compound; case; theory; remark; WF [eV]
SnGeSe4; sheet, on the lattice of SnGeS4; GGA-PBEsol; -; 5.2
ZrTiP2Br2; sheet; LDA; -; 5.4
HfMoS4; sheet; GGA-PBE; -; 5.5
NbSe2; sheet; WC; -; 5.7
ZrSeTe; sheet, +1.6% in-plane uniaxial strain perpendicular to the shortest lattice vector, other dimensions fixed; GGA-PBE; -; 4.9
Mo2ZrSe6; sheet, in the unit cell of Hf2ZrSe6; GGA-PBE; -; 5.5
CrNbSe4; sheet, biaxial in-plane strain ε = -1.2%; revPBE; doubtful: the cells may differ in a second way, such as a distortion that only some of them made, so their differences needn't come from the stated change; 5.3
Ti2STe2Se; sheet, biaxial in-plane strain ε = +0.5%; LDA; -; 5.3
FeSe; sheet, biaxial in-plane strain ε = +3%; PW91+SOC; doubtful; 4.5
GaInSb2Te6; sheet; LDA; doubtful; 4.9
VSSe; sheet; GGA-PBE; doubtful; 5.7
HfSeTe; sheet; LDA; -; 5.1
WMoO6; sheet, biaxial in-plane strain ε = +1%; GGA-PBE; doubtful; 8.6
SbAlSe2Te; sheet; r2SCAN+D3(BJ); doubtful; 5.5
SnSTe; sheet, biaxial in-plane strain ε = +1%; GGA-PBE; doubtful; 5.8
MoReS2Se2; sheet, biaxial in-plane strain ε = -0.8%; GGA-PBEsol; doubtful; 4.4